First-principles data

Cs3KAu2AsP [Pm], +2% biaxial strain in the (001) plane | DD-r2SCANH | calculated band gap: 1.9 eV